Compound  Symmetry  System  Theory  Remark  Result
Mn₃MoS₆  P1̄  (2̄13)-oriented surface  PET-MAD, on structures that it relaxed and DFT didn't  on (−213), next to Mo and S  barrier to splitting gaseous H2 by a learned potential, which relaxed the structures 0.517 eV; barrier to splitting adsorbed H2 by a learned potential, which relaxed the structures 0.86 eV; transition-state energy for splitting H2 by a learned potential, which relaxed the structures 0.52 eV; energy of H2's fragments side by side by a learned potential, which relaxed the structures 0.08 eV
LiLa₂FeO₆  R3̄  (0001)-oriented surface  the study of adsorption in HSE06+D4 (starting from r²SCAN's structures)  -  adsorption energy of H by HSE06+D4 -1.98 eV